Relaxed structures from a DFT study of C on Se's site in MgZn3Se4 (P-43m)

They can include metastable forms and reference structures, such as a clean host or a free molecule. Learned potentials proposed many of the starting structures, and made any amorphous part.

A periodic cell (CMg6Se23Zn18, charge -2), relaxed in r2SCAN:
48
Lattice="-5.7376 -5.7376 5.7376 -5.7376 5.7376 5.7376 -5.7376 0 -11.4751" pbc="T T T"
Se -7.154 -1.426 -10.032
Zn -8.572 -0.034 -8.548
Se -7.155 1.503 -7.256
Se -9.97 -1.51 -7.151
Mg -5.777 -0.022 -5.762
Zn -8.562 2.867 -5.762
Mg -11.461 -0.022 -5.732
Mg -11.239 -5.513 -5.509
Zn -8.907 -3.192 -5.409
C -10.043 -4.315 -4.305
Se -7.241 -1.504 -4.3
Se -9.999 1.476 -4.262
Se -12.881 -1.512 -4.242
Zn -11.153 -3.179 -3.181
Zn -5.787 -2.856 -2.864
Zn -8.604 -0.046 -2.871
Zn -2.849 0.024 -2.86
Zn -14.286 -0.036 -2.846
Zn -11.5 2.865 -2.826
Se -7.248 -4.294 -1.513
Se -10.035 -1.498 -1.503
Se -4.266 -1.46 -1.467
Se -7.205 1.476 -1.474
Se -9.99 4.322 -1.513
Se -15.766 -1.428 -1.425
Se -12.995 1.499 -1.421
Zn -8.602 -2.859 -0.052
Mg -11.504 -0.025 -0.041
Mg -5.728 0.023 0.01
Zn -8.643 2.897 -0.04
Se -10.008 -4.27 1.453
Se -7.198 -1.468 1.467
Se -12.991 -1.419 1.484
Se -10.025 1.476 1.454
Se -4.243 1.473 1.482
Se -7.2 4.277 1.453
Zn -14.667 0.293 2.562
Zn -11.506 -2.842 2.819
Zn -5.713 -2.856 2.911
Zn -8.611 0.012 2.857
Zn -5.706 2.898 2.884
Se -7.161 -4.298 4.303
Se -10.01 -1.467 4.265
Se -7.198 1.476 4.267
Zn -8.554 -2.85 5.742
Mg -11.488 0.042 5.711
Zn -8.577 2.897 5.764
Se -9.987 1.463 7.212

A periodic cell (CMg6Se23Zn18, atomic moments summing to 1.2 μB), relaxed in r2SCAN with forces of up to 0.31 eV/Å left:
48
Lattice="-5.7376 -5.7376 5.7376 -5.7376 5.7376 5.7376 -5.7376 0 -11.4751" pbc="T T T"
Se -7.165 -1.401 -10.003
Zn -8.616 -0.059 -8.529
Se -7.195 1.471 -7.225
Se -9.985 -1.592 -7.102
Zn -8.604 2.882 -5.763
Mg -11.477 -0.039 -5.724
Mg -5.772 -0.03 -5.744
Mg -11.301 -5.506 -5.508
Zn -8.728 -3.194 -5.499
Se -7.255 -1.539 -4.288
Se -10.015 1.475 -4.277
C -9.971 -4.168 -4.195
Se -12.911 -1.541 -4.243
Zn -11.322 -3.169 -3.087
Zn -14.312 -0.032 -2.869
Zn -8.625 -0.031 -2.886
Zn -11.492 2.881 -2.863
Zn -2.848 0.01 -2.84
Se -10.031 -1.565 -1.561
Se -10.003 4.373 -1.578
Se -7.252 -4.263 -1.547
Se -4.268 -1.46 -1.464
Se -7.226 1.475 -1.489
Se -15.766 -1.37 -1.391
Se -12.961 1.471 -1.45
Mg -11.451 -0.044 -0.075
Zn -8.611 2.933 -0.058
Zn -8.624 -2.876 -0.025
Mg -5.739 0.028 0.015
Se -12.98 -1.411 1.436
Se -10 1.482 1.408
Se -10.026 -4.275 1.479
Se -7.208 -1.487 1.455
Se -4.276 1.469 1.538
Se -7.204 4.296 1.455
Zn -14.475 0.238 2.601
Zn -8.598 0.017 2.84
Zn -5.73 -2.874 2.882
Zn -11.509 -2.84 2.854
Zn -11.46 2.876 2.853
Zn -5.735 2.93 2.91
Se -7.155 -4.276 4.329
Se -10 -1.465 4.255
Se -7.187 1.468 4.27
Zn -8.611 -2.877 5.749
Mg -11.482 0.025 5.697
Zn -8.563 2.9 5.736
Se -9.98 1.477 7.189

A periodic cell (CMg6Se23Zn18, charge +2), relaxed in r2SCAN with forces of up to 0.12 eV/Å left:
48
Lattice="-5.7376 -5.7376 5.7376 -5.7376 5.7376 5.7376 -5.7376 0 -11.4751" pbc="T T T"
Se -10.055 -1.604 -7.103
Se -7.329 1.454 -7.15
Zn -8.721 -3.228 -5.76
Mg -5.779 -0.075 -5.732
Mg -11.478 -0.032 -5.7
Zn -8.462 2.841 -5.462
Mg -11.698 -5.399 -5.4
Se -7.338 -1.601 -4.377
Se -4.27 1.384 -4.278
Se -10.022 1.482 -4.269
Zn -5.81 -2.876 -2.924
Zn -8.583 -0.043 -2.949
Zn -14.275 0.325 -2.926
Zn -11.37 3.008 -2.905
Zn -2.912 -0.045 -2.827
Zn -5.643 2.751 -2.791
Zn -11.894 -2.493 -2.45
Se -7.314 -4.316 -1.634
Se -9.942 4.422 -1.586
Se -9.967 -1.525 -1.508
Se -4.334 -1.488 -1.492
Se -7.24 1.43 -1.487
Se -12.716 1.56 -1.534
Se -15.188 -0.645 -0.677
Zn -8.625 2.928 -0.104
Zn -8.603 -2.986 -0.025
Mg -11.323 0.029 -0.011
Mg -5.788 -0.045 -0.01
C -15.04 0.666 0.643
Se -7.274 -1.502 1.448
Se -7.231 4.319 1.434
Se -12.684 -1.505 1.527
Se -1.516 -1.43 1.504
Se -4.314 1.424 1.526
Se -9.957 1.542 1.455
Zn -14.43 0.01 2.486
Zn -6.171 2.523 2.546
Zn -8.669 -0.042 2.848
Zn -5.816 -2.833 2.876
Zn -2.996 -0.107 2.964
Se -7.255 -4.241 4.312
Se -10.028 -1.475 4.303
Se -7.268 1.418 4.331
Mg -11.539 0.05 5.644
Zn -8.673 2.915 5.711
Zn -8.709 -2.871 5.76
Se -10.091 1.533 7.181
Se -7.348 -1.42 7.266

A periodic cell (CMg6Se23Zn18, charge +2, atomic moments summing to 1.2 μB), relaxed in r2SCAN with forces of up to 0.24 eV/Å left:
48
Lattice="-5.7376 -5.7376 5.7376 -5.7376 5.7376 5.7376 -5.7376 0 -11.4751" pbc="T T T"
Se -7.392 1.479 -7.144
Zn -8.237 -2.508 -6.155
Mg -11.5 -0.033 -5.659
Zn -8.672 2.975 -5.723
Mg -5.829 0.222 -5.619
Mg -11.407 -5.632 -5.398
Se -7.169 -1.483 -4.292
Se -9.999 1.501 -4.259
Se -12.83 -1.622 -4.17
C -10.414 -5.072 -3.348
Zn -11.697 2.811 -3.17
Zn -8.644 -0.026 -2.876
Zn -11.399 -3.251 -2.848
Zn -2.8 0.029 -2.777
Se -10.477 4.963 -2.144
Se -9.975 -1.628 -1.586
Se -7.123 -4.215 -1.496
Se -4.266 -1.454 -1.516
Se -12.864 1.448 -1.525
Se -7.193 1.474 -1.528
Se -15.784 -1.313 -1.34
Mg -11.367 -0.086 -0.113
Zn -8.543 -2.837 -0.005
Mg -5.698 0.006 -0.013
Zn -8.214 2.549 0.346
Se -12.896 -1.418 1.43
Se -1.677 -1.44 1.38
Se -9.978 1.394 1.44
Se -9.915 -4.236 1.495
Se -7.143 -1.484 1.463
Se -4.328 1.548 1.491
Se -7.161 4.32 1.51
Zn -14.089 0.306 2.611
Zn -5.733 -2.967 2.841
Zn -11.374 2.866 2.825
Zn -11.395 -2.82 2.873
Zn -8.531 -0.047 2.894
Zn -3.015 0.02 2.856
Zn -5.704 2.944 2.984
Se -9.936 -1.486 4.282
Se -4.342 -1.49 4.269
Se -7.169 1.453 4.288
Se -7.107 -4.286 4.384
Mg -11.431 -0.031 5.696
Zn -8.681 2.809 5.651
Zn -8.56 -2.88 5.778
Se -9.971 1.405 7.196
Zn -8.587 -0.095 8.584

A periodic cell (CMg6Se23Zn18, charge +4), relaxed in r2SCAN:
48
Lattice="-5.7376 -5.7376 5.7376 -5.7376 5.7376 5.7376 -5.7376 0 -11.4751" pbc="T T T"
Se -7.187 1.279 -7.444
Zn -8.288 -2.467 -6.138
Zn -8.505 2.429 -5.849
Mg -5.727 0.027 -5.701
Se -7.257 -1.438 -4.282
Se -10.039 1.473 -4.314
Zn -11.392 3.007 -2.971
Zn -5.785 -2.836 -2.886
Zn -8.643 0.043 -2.913
Zn -2.956 0.019 -2.82
Zn -5.656 2.736 -2.613
Zn -11.894 -2.478 -2.53
Se -9.993 -1.5 -1.538
Se -4.374 -1.42 -1.492
Se -12.817 1.567 -1.541
Se -10.022 4.33 -1.48
Se -7.257 -4.168 -1.438
Se -7.324 1.481 -1.44
Se -15.191 -0.843 -0.24
Mg -11.307 0.109 -0.102
Mg -5.832 0.001 -0.01
Zn -8.678 2.913 0.024
Zn -8.672 -2.85 0.083
Mg -0.365 0.072 0.068
Se -12.677 -1.81 1.202
C -14.153 -0.631 1.263
Se -10.063 -4.235 1.511
Se -1.598 -1.532 1.453
Se -7.303 -1.415 1.479
Se -10.052 1.521 1.505
Se -4.367 1.52 1.461
Se -7.306 4.338 1.484
Zn -6.21 2.547 2.56
Zn -3.076 -0.083 2.737
Zn -5.869 -2.805 2.849
Zn -8.701 -0.001 2.874
Zn -14.32 0.099 3.067
Se -7.305 -4.173 4.28
Se -4.384 -1.462 4.255
Se -10.092 -1.398 4.306
Se -7.323 1.45 4.327
Zn -8.755 -2.811 5.725
Mg -5.792 0.007 5.739
Zn -8.766 2.912 5.654
Mg -11.57 0.026 5.751
Se -7.351 -1.402 7.214
Se -10.156 1.565 7.189
Zn -8.387 0.474 8.274

A periodic cell (CMg6Se23Zn18, charge -1, atomic moments summing to 0.6 μB), relaxed in r2SCAN with forces of up to 0.14 eV/Å left:
48
Lattice="-5.7376 -5.7376 5.7376 -5.7376 5.7376 5.7376 -5.7376 0 -11.4751" pbc="T T T"
Se -7.138 -1.384 -10.017
Zn -8.596 -0.029 -8.541
Se -9.994 -1.517 -7.152
Se -7.178 1.495 -7.233
Mg -11.48 -0.017 -5.726
Mg -5.782 -0.032 -5.749
Zn -8.583 2.882 -5.749
Mg -11.236 -5.452 -5.468
Zn -8.874 -3.161 -5.509
Se -7.271 -1.537 -4.308
Se -10.01 1.477 -4.262
C -9.936 -4.211 -4.196
Se -12.903 -1.515 -4.238
Zn -11.269 -3.171 -3.142
Zn -5.772 -2.868 -2.878
Zn -8.616 -0.048 -2.883
Zn -14.306 -0.028 -2.848
Zn -2.847 0.016 -2.839
Zn -11.493 2.884 -2.831
Se -7.261 -4.295 -1.532
Se -10.048 -1.544 -1.542
Se -4.28 -1.46 -1.465
Se -7.22 1.461 -1.48
Se -9.99 4.326 -1.509
Se -15.774 -1.378 -1.379
Se -12.988 1.496 -1.435
Mg -11.5 -0.044 -0.058
Zn -8.616 -2.875 -0.045
Mg -5.736 0.028 0.022
Zn -8.629 2.896 -0.033
Se -10.024 1.465 1.433
Se -10.015 -4.278 1.468
Se -7.214 -1.478 1.46
Se -12.987 -1.421 1.484
Se -4.262 1.486 1.51
Se -7.201 4.288 1.464
Zn -14.604 0.231 2.6
Zn -11.506 -2.854 2.839
Zn -5.729 -2.866 2.892
Zn -8.616 0.013 2.855
Zn -5.72 2.922 2.912
Se -7.152 -4.287 4.335
Se -10.015 -1.466 4.264
Se -7.205 1.482 4.273
Zn -8.586 -2.85 5.748
Mg -11.49 0.038 5.709
Zn -8.568 2.918 5.758
Se -9.984 1.476 7.202

A periodic cell (CMg6Se23Zn18, charge +1, atomic moments summing to 0.5 μB), relaxed in r2SCAN with forces of up to 0.25 eV/Å left:
48
Lattice="-5.7376 -5.7376 5.7376 -5.7376 5.7376 5.7376 -5.7376 0 -11.4751" pbc="T T T"
Se -7.309 1.45 -7.158
Se -10.051 -1.587 -7.109
Zn -8.745 -3.279 -5.747
Mg -5.777 -0.085 -5.736
Mg -11.459 -0.015 -5.703
Zn -8.468 2.913 -5.526
Mg -11.605 -5.379 -5.394
Se -7.339 -1.602 -4.38
Se -4.263 1.379 -4.273
Se -9.996 1.504 -4.293
Zn -8.589 -0.039 -2.966
Zn -5.822 -2.876 -2.917
Zn -11.375 3.008 -2.923
Zn -2.895 -0.041 -2.817
Zn -14.275 0.268 -2.84
Zn -5.647 2.751 -2.799
Zn -11.885 -2.5 -2.468
Se -7.315 -4.318 -1.618
Se -9.943 4.413 -1.583
Se -9.976 -1.503 -1.503
Se -4.325 -1.498 -1.487
Se -7.236 1.423 -1.481
Se -12.719 1.582 -1.544
Se -15.278 -0.712 -0.725
Zn -8.639 2.929 -0.11
Zn -8.611 -2.974 -0.031
Mg -11.385 0.035 -0.012
Mg -5.781 -0.05 -0.007
C -15.147 0.672 0.665
Se -7.228 4.309 1.436
Se -12.68 -1.519 1.538
Se -7.268 -1.505 1.454
Se -1.513 -1.407 1.488
Se -4.31 1.432 1.52
Se -9.967 1.535 1.454
Zn -14.437 0.008 2.442
Zn -6.144 2.539 2.571
Zn -8.671 -0.039 2.846
Zn -5.802 -2.842 2.888
Zn -2.983 -0.108 2.961
Se -7.254 -4.242 4.321
Se -10.027 -1.475 4.304
Se -7.271 1.424 4.332
Mg -11.53 0.057 5.655
Zn -8.669 2.912 5.749
Zn -8.687 -2.858 5.759
Se -10.07 1.505 7.21
Se -7.324 -1.411 7.251

A periodic cell (CMg6Se23Zn18, charge +3, atomic moments summing to 0.5 μB), relaxed in r2SCAN:
48
Lattice="-5.7376 -5.7376 5.7376 -5.7376 5.7376 5.7376 -5.7376 0 -11.4751" pbc="T T T"
Se -7.204 1.285 -7.391
Zn -8.256 -2.466 -6.099
Zn -8.558 2.493 -5.84
Mg -5.7 0.025 -5.717
Se -7.216 -1.417 -4.256
Se -10.051 1.472 -4.309
Zn -11.358 3.052 -2.987
Zn -5.767 -2.855 -2.862
Zn -8.634 0.062 -2.912
Zn -2.994 0.036 -2.793
Zn -14.265 0.282 -2.781
Zn -5.727 2.818 -2.682
Zn -11.886 -2.497 -2.518
Se -9.982 -1.478 -1.551
Se -7.266 -4.208 -1.474
Se -12.73 1.651 -1.534
Se -9.967 4.39 -1.53
Se -4.349 -1.462 -1.437
Se -7.312 1.504 -1.434
Se -15.156 -0.866 -0.565
Mg -0.333 -0.1 -0.125
Mg -11.364 0.091 -0.069
Zn -8.671 -2.86 0.045
Mg -5.839 -0.007 -0.016
Zn -8.694 2.94 0.007
C -14.105 -0.417 1.015
Se -12.69 -1.767 1.125
Se -10.073 -4.218 1.515
Se -1.592 -1.501 1.452
Se -7.293 -1.442 1.479
Se -10.037 1.519 1.495
Se -4.39 1.508 1.481
Se -7.318 4.353 1.507
Zn -6.231 2.55 2.58
Zn -5.845 -2.842 2.848
Zn -3.065 -0.068 2.776
Zn -8.703 -0.017 2.871
Zn -14.339 0.127 2.875
Se -7.318 -4.173 4.3
Se -4.383 -1.473 4.291
Se -10.096 -1.407 4.319
Se -7.325 1.426 4.345
Zn -8.745 -2.808 5.776
Mg -11.563 0.045 5.77
Mg -5.823 -0.018 5.798
Zn -8.762 2.835 5.751
Se -7.396 -1.382 7.286
Se -10.105 1.468 7.297

A periodic cell (CMg6Se23Zn18, charge +4), relaxed in r2SCAN:
48
Lattice="-5.7376 -5.7376 5.7376 -5.7376 5.7376 5.7376 -5.7376 0 -11.4751" pbc="T T T"
Se -7.223 -1.5 -9.748
C -5.68 -0.445 -9.575
Se -7.357 1.559 -7.101
Zn -8.267 -2.489 -6.081
Mg -11.351 -5.507 -5.858
Mg -11.458 0.033 -5.704
Mg -5.803 0.165 -5.701
Zn -8.724 2.976 -5.632
Se -7.161 -1.432 -4.288
Se -10.026 1.484 -4.202
Zn -8.614 -0.001 -2.869
Zn -2.799 0.029 -2.874
Zn -11.668 2.465 -2.797
Zn -11.88 -2.506 -2.525
Se -10.413 4.834 -2.331
Se -7.119 -4.179 -1.463
Se -9.962 -1.534 -1.526
Se -4.235 -1.4 -1.526
Se -7.187 1.48 -1.524
Se -15.757 -1.413 -1.444
Se -13.033 1.291 -1.272
Zn -8.597 -2.879 0.022
Mg -11.299 -0.052 0.049
Mg -5.72 0 -0.034
Zn -8.175 2.561 0.346
Se -9.944 -4.289 1.449
Se -12.828 -1.531 1.436
Se -7.205 -1.444 1.406
Se -4.304 1.544 1.413
Se -9.953 1.494 1.492
Se -7.125 4.368 1.452
Zn -5.772 -2.829 2.77
Zn -11.399 2.923 2.831
Zn -11.357 -2.892 2.886
Zn -8.556 -0.041 2.868
Zn -5.716 2.944 2.863
Zn -13.853 -0.098 2.974
Zn -3.107 0.252 3
Se -7.182 -4.181 4.245
Se -4.31 -1.447 4.245
Se -7.121 1.46 4.215
Se -9.977 -1.441 4.255
Zn -8.753 2.697 5.408
Zn -8.622 -2.843 5.701
Mg -11.357 0.07 5.731
Se -7.239 -1.432 7.166
Se -9.908 1.58 7.207
Zn -8.657 -0.013 8.557

A periodic cell (CMg6Se23Zn18, charge +4), relaxed in r2SCAN with forces of up to 0.13 eV/Å left:
48
Lattice="-5.7376 -5.7376 5.7376 -5.7376 5.7376 5.7376 -5.7376 0 -11.4751" pbc="T T T"
Se -4.796 -0.247 -8.065
Se -7.397 1.09 -6.991
Zn -8.255 -2.527 -6.125
Mg -11.43 0.024 -5.752
Zn -8.616 3.027 -5.684
Mg -5.682 -0.179 -5.48
Se -12.881 -1.459 -4.281
Se -9.905 1.493 -4.294
Se -7.244 -1.636 -4.174
Zn -11.746 2.577 -3.25
Zn -11.377 -2.594 -2.868
Zn -2.819 0.026 -2.875
Zn -8.54 0.04 -2.849
C -11.552 -4.444 -2.264
Se -15.636 -1.456 -1.511
Se -9.889 -1.414 -1.46
Se -4.214 -1.431 -1.517
Se -12.872 1.438 -1.492
Se -7.146 1.519 -1.518
Se -7.078 -4.214 -1.395
Mg -5.689 -0.003 -0.054
Zn -8.557 -2.849 0.021
Mg -11.344 0.041 -0.008
Zn -8.176 2.545 0.364
Se -9.946 -4.289 1.423
Se -12.811 -1.473 1.442
Se -7.145 -1.463 1.42
Se -4.229 1.485 1.429
Se -9.928 1.445 1.51
Se -7.106 4.302 1.514
Zn -5.746 -2.938 2.742
Zn -3.116 -0.205 2.681
Zn -11.315 -2.884 2.887
Zn -8.497 -0.071 2.889
Zn -13.872 0.066 2.876
Zn -11.329 2.845 2.913
Zn -5.66 2.831 2.878
Se -7.161 -4.234 4.235
Se -4.349 -1.548 4.25
Se -7.135 1.457 4.24
Se -9.898 -1.5 4.263
Mg -5.959 5.472 5.441
Zn -8.669 2.773 5.589
Zn -8.533 -2.892 5.732
Mg -11.365 -0.07 5.716
Se -7.316 4.205 7.101
Se -9.963 1.448 7.161
Zn -8.583 0.027 8.53

A periodic cell (CMg6Se23Zn18, charge +3, atomic moments summing to 0.6 μB), relaxed in r2SCAN with forces of up to 0.22 eV/Å left:
48
Lattice="-5.7376 -5.7376 5.7376 -5.7376 5.7376 5.7376 -5.7376 0 -11.4751" pbc="T T T"
Se -7.27 -1.441 -9.893
Se -10.091 -1.441 -7.12
Se -7.402 1.444 -7.052
Zn -8.309 -2.514 -5.997
Mg -5.621 0.124 -5.81
Mg -11.525 0.033 -5.668
Zn -8.78 2.968 -5.711
Se -7.044 -1.358 -4.259
C -10.961 -4.202 -4.197
Se -10.053 1.5 -4.214
Se -9.337 -3.753 -3.742
Zn -12.377 -3.229 -3.247
Zn -8.22 0.424 -3.176
Zn -11.47 2.939 -2.859
Zn -2.842 -0.007 -2.796
Se -12.934 1.501 -1.489
Se -7.068 -4.223 -1.391
Se -4.224 -1.419 -1.38
Se -7.151 1.547 -1.399
Se -9.979 4.275 -1.449
Mg -5.682 0.052 0.048
Mg -0.187 0.068 0.08
Zn -8.574 2.938 0.056
Mg -11.734 0.329 0.326
Zn -8.217 -3.136 0.413
Se -9.979 -4.249 1.519
Se -12.904 -1.54 1.456
Se -7.171 -1.356 1.539
Se -9.935 1.52 1.512
Se -4.287 1.552 1.541
Se -7.197 4.312 1.519
Zn -11.391 -2.838 2.926
Zn -5.778 -2.836 2.939
Zn -3.009 -0.018 2.911
Zn -11.315 2.946 2.939
Zn -5.774 2.914 2.944
Zn -8.577 0.061 2.965
Zn -13.996 -0.265 3.167
Se -7.277 -4.18 4.304
Se -10.025 -1.387 4.261
Se -7.206 1.522 4.346
Zn -8.718 -2.806 5.72
Zn -8.599 2.885 5.814
Mg -11.383 -0.005 5.861
Se -7.425 -1.299 7.213
Se -10.044 1.567 7.286
Zn -8.786 0.079 8.71
Se -10.126 -1.348 10.119

A periodic cell (CMg6Se23Zn18, charge +2, atomic moments summing to 1.2 μB), relaxed in r2SCAN with forces of up to 0.21 eV/Å left:
48
Lattice="-5.7376 -5.7376 5.7376 -5.7376 5.7376 5.7376 -5.7376 0 -11.4751" pbc="T T T"
Se -7.33 1.437 -7.16
Se -10.05 -1.647 -7.059
Mg -5.759 -0.072 -5.759
Zn -8.623 -3.223 -5.688
Mg -11.475 -0.034 -5.715
Zn -8.42 2.816 -5.46
Mg -11.7 -5.41 -5.411
Se -7.299 -1.585 -4.358
Se -4.279 1.386 -4.276
Se -10.028 1.492 -4.282
Zn -8.596 -0.034 -2.953
Zn -5.766 -2.871 -2.916
Zn -14.225 0.32 -2.939
Zn -11.391 3.015 -2.917
Zn -2.911 -0.043 -2.824
Zn -5.654 2.758 -2.793
Zn -11.905 -2.507 -2.459
Se -7.283 -4.288 -1.613
Se -9.939 4.455 -1.648
Se -9.968 -1.537 -1.529
Se -4.327 -1.485 -1.478
Se -7.252 1.439 -1.492
Se -12.719 1.554 -1.521
Se -15.311 -0.689 -0.694
Zn -8.642 2.956 -0.132
Zn -8.617 -2.971 -0.009
Mg -11.311 0.021 -0.031
Mg -5.795 -0.036 -0.01
C -15.152 0.637 0.629
Se -9.95 1.544 1.437
Se -7.248 4.317 1.424
Se -12.673 -1.496 1.504
Se -7.264 -1.506 1.457
Se -1.547 -1.428 1.514
Se -4.323 1.426 1.533
Zn -14.304 0.073 2.491
Zn -6.189 2.52 2.538
Zn -8.663 -0.038 2.843
Zn -5.819 -2.847 2.905
Zn -3.021 -0.128 2.979
Se -7.288 -4.235 4.314
Se -10.036 -1.469 4.292
Se -7.28 1.423 4.336
Mg -11.526 0.042 5.662
Zn -8.679 2.908 5.737
Zn -8.724 -2.865 5.759
Se -10.092 1.515 7.211
Se -7.336 -1.423 7.252

A periodic cell (CMg6Se23Zn18, charge +1, atomic moments summing to 0.6 μB), relaxed in r2SCAN with forces of up to 0.22 eV/Å left:
48
Lattice="-5.7376 -5.7376 5.7376 -5.7376 5.7376 5.7376 -5.7376 0 -11.4751" pbc="T T T"
Se -7.453 1.496 -7.101
Zn -8.25 -2.519 -6.116
Mg -5.837 0.178 -5.705
Zn -8.693 2.988 -5.686
Mg -11.501 -0.025 -5.637
Mg -11.331 -5.598 -5.334
Se -7.179 -1.462 -4.274
Se -12.841 -1.621 -4.163
Se -10.037 1.529 -4.219
C -10.357 -5.026 -3.381
Zn -11.615 2.962 -3.05
Zn -11.437 -3.374 -2.864
Zn -14.314 -0.096 -2.882
Zn -8.686 -0.035 -2.867
Zn -2.804 0.038 -2.783
Se -10.375 4.969 -2.053
Se -10.004 -1.653 -1.594
Se -4.259 -1.457 -1.509
Se -12.86 1.472 -1.522
Se -7.191 1.453 -1.525
Se -15.792 -1.303 -1.335
Zn -8.546 -2.885 -0.06
Mg -11.36 -0.086 -0.13
Mg -5.704 -0.009 -0.002
Zn -8.225 2.569 0.314
Se -12.845 -1.451 1.414
Se -7.166 -1.508 1.447
Se -1.652 -1.42 1.383
Se -9.979 1.413 1.434
Se -9.932 -4.265 1.474
Se -4.33 1.536 1.492
Se -7.155 4.32 1.508
Zn -14.137 0.318 2.396
Zn -11.399 2.871 2.845
Zn -5.745 -2.964 2.855
Zn -11.394 -2.845 2.865
Zn -8.538 -0.047 2.881
Zn -2.978 0.028 2.871
Zn -5.694 2.946 2.987
Se -12.886 1.469 4.172
Se -9.94 -1.489 4.28
Se -4.345 -1.489 4.274
Se -7.175 1.455 4.29
Se -7.096 -4.301 4.402
Mg -11.448 -0.011 5.671
Zn -8.668 2.824 5.684
Zn -8.553 -2.876 5.782
Se -9.98 1.403 7.202

A periodic cell (CMg12Se47Zn36, charge -2), relaxed in r2SCAN:
96
Lattice="5.7376 11.4751 5.7376 5.7376 5.7376 -11.4751 -5.7376 11.4751 -5.7376" pbc="T T T"
Zn 2.545 17.521 -14.664
Zn 0.01 14.387 -14.332
Se 1.492 15.789 -12.993
Zn 2.932 8.615 -11.467
Mg 0.007 11.472 -11.473
Zn 2.83 14.369 -11.52
Mg -0.011 17.203 -11.525
Zn 2.878 20.084 -11.536
Se 4.321 9.964 -9.98
Se 1.472 12.943 -10.006
Se -1.467 15.743 -10.009
Se 4.263 15.739 -10.019
Se 1.468 18.681 -10.025
Se 4.271 21.474 -10.015
Zn 6.062 8.299 -8.924
Zn 2.92 5.741 -8.593
Zn 2.898 11.429 -8.641
Zn -2.854 11.479 -8.557
Zn -0.039 14.307 -8.583
Zn 5.733 14.331 -8.621
Zn 2.856 17.207 -8.622
Zn -0.003 20.069 -8.622
Zn 5.739 20.078 -8.612
Zn 2.875 22.944 -8.618
Se 4.314 7.234 -7.254
Se 1.467 10.005 -7.207
Se 7.185 9.965 -7.25
Se 4.265 12.935 -7.209
Se -1.51 12.969 -7.164
Se 1.461 15.741 -7.211
Se 7.203 15.739 -7.211
Se 4.266 18.673 -7.206
Se 1.467 21.476 -7.212
Se 7.211 21.468 -7.203
Se 4.27 24.414 -7.212
Zn 2.895 8.57 -5.779
Mg 5.763 11.438 -5.778
Mg 0.003 5.735 -5.734
Zn -2.856 8.651 -5.73
Mg -0.048 11.463 -5.748
Zn 2.856 14.331 -5.741
Zn 8.644 14.376 -5.726
Mg -0.037 17.175 -5.717
Mg 5.748 17.213 -5.733
Zn 2.862 20.071 -5.73
Zn 2.868 25.805 -5.728
Mg -5.509 11.697 -5.512
Zn -3.169 14.026 -5.412
Se 1.471 7.205 -4.269
Se 4.267 10.006 -4.279
C -4.313 12.902 -4.318
Se 1.452 12.943 -4.272
Se 7.212 12.939 -4.288
Se -1.506 15.702 -4.291
Se 4.265 15.74 -4.273
Se 10.047 15.78 -4.292
Se 1.452 18.677 -4.267
Se 7.221 18.675 -4.276
Se 4.265 21.475 -4.268
Se -1.516 10.05 -4.248
Zn -0.043 8.632 -2.91
Zn 2.854 11.469 -2.882
Zn -0.058 14.345 -2.859
Zn 5.748 14.334 -2.878
Zn -2.859 17.157 -2.863
Zn 2.858 17.208 -2.865
Zn 5.749 20.069 -2.874
Zn 0.014 2.879 -2.809
Zn 2.834 5.692 -2.84
Zn 0.015 20.113 -2.833
Se -1.469 7.201 -1.472
Se 4.268 7.198 -1.473
Se 1.457 10.002 -1.475
Se -1.509 12.914 -1.51
Se 4.272 12.936 -1.475
Se 1.463 15.737 -1.467
Se 7.211 15.737 -1.474
Se -1.47 18.682 -1.474
Se 4.265 18.678 -1.472
Se 1.501 4.225 -1.419
Se 1.447 21.519 -1.431
Mg -0.005 5.694 -0.011
Zn 2.856 8.594 -0.005
Mg -0.033 11.495 -0.034
Mg 5.744 11.475 0.007
Zn 2.866 14.341 -0.001
Mg 0.002 17.221 0.001
Se 1.469 7.193 1.467
Se 4.267 10.001 1.463
Se 1.469 12.93 1.466
Se 7.202 12.936 1.481
Se 4.274 15.731 1.471
Se 1.469 18.686 1.467
Zn 2.899 11.486 2.896
Zn 2.866 17.21 2.863
Se 4.309 12.907 4.305
